Computed values

We ran PBE on orthorhombic perovskite CsPbBr$_{3}$ and found that its energy of formation is -1.3 eV/atom.

When MnB2O4 (C2) is calculated with r²SCAN+U, the energy of formation is -2.5 eV/atom.

We ran r2SCAN on LiBPO$_{4}$F (Cc, monoclinic) and found that its energy of formation is -2.6 eV/atom.

When BaMg2Sb2 (P-3m1) is calculated with r2SCAN, the energy of formation is -1.0 eV/atom.

When LaBiSb$_{4}$ (P2$_{1}$/m, monoclinic) is calculated with r2SCAN, the energy of formation is -0.5 eV/atom.

When RbMo2Br4Cl3 (P2/c) is calculated with r²SCAN+rVV10, the energy of formation is -1.2 eV/atom.

We ran r²SCAN+rVV10 on Mn$_{2}$Tl$_{15}$S$_{3}$ (R$\bar{3}$m, rhombohedral) and found that its energy of formation is -0.3 eV/atom.

When Co$_{4}$NiPt (C2/m, monoclinic) is calculated with r2SCAN, the energy of formation is 0.0 eV/atom.